BiSbSnTe4, neutral tin antisite on the antimony site (Sn_Sb) in a sheet, supercell of 28 atoms by r2SCAN → calculated widest band gap in the vicinity of the Fermi level 0.668 eV, calculated highest occupied to lowest unoccupied eigenvalue gap 0.000 eV
germanium(IV) sulfide [P4_2/nmc], ruthenium atom occupying a germanium lattice site (Ru_Ge), 1 of 8 replaced by HSE06+D3(BJ) → calculated widest band gap in the vicinity of the Fermi level 0.802 eV, calculated highest occupied to lowest unoccupied eigenvalue gap 0.802 eV, total spin magnetic moment of the cell 2 μB, max. atomic spin moment ms 1.039 μB; vs experimental value: undoped GeS2 (amorphous): optical gap = 3.15 eV